* O4Pm2SeSi (Pbcm), temperature: 300: Boltzmann equation in r2SCAN average phonon linewidth-to-frequency ratio at 300 K from the Boltzmann transport equation with r2SCAN 1.62 %, coherence fraction κ_C/(κ_P + κ_C) at 300 K from r2SCAN BTE calculations 9.86 %
* Sc2Hf3N4 (P-3m1): DFT (r2SCAN) shear modulus 144 GPa, Young's modulus of elasticity 354 GPa
* (021) Na2O2Pd surface (Cmc2_1): r2SCAN+rVV10 surface energy σ 0.9 J/m2
* CuMgGaSe3 (Cm): DD-r2SCANH with spin-orbit coupling difference between the lowest direct and fundamental band gaps (E_dir − E_g) in DD-r2SCANH 0.00 eV
* Li2MgO2 (P-3m1): hybrid DFT (HSE06) net magnetization 0.0 μB per atom
* C2KNdO6 (Pmn2_1): PBE0 (remark: 4f levels left out) computed band gap 7.1 eV
* HfSbTi (I4/mmm): DFT (r2SCAN) D_calc 9.57 g/cm3, energy relative to competing phases 7 meV/atom, cohesive energy E_c 5.11 eV per atom, D(E_F) 0.55 per eV per atom
* BCaNPd (P4/nmm): DFT (r2SCAN) ρ(300 K) for 8 nm × 8 nm wire (r2SCAN, SOC-corrected where applicable) 143.1 μΩ·cm, Drude relaxation time at 300 K (r2SCAN, with any spin-orbit correction) 16.2 fs, phonon contribution to the resistivity at 77 K from Ziman's formula with the r2SCAN functional and any spin-orbit coupling (SOC) correction 8.20 μΩ·cm, r2SCAN plasma frequency 1.52 eV, phonon-limited TCR at 300 K (r2SCAN, including any SOC correction) 0.447 % per K, maximum-to-minimum directional resistivity ratio from r2SCAN with any spin-orbit coupling correction 4.44